DFT results

Ti4Si2Te [#64] by r²SCAN → total magnetic moment per atom 0.00 Bohr magnetons per atom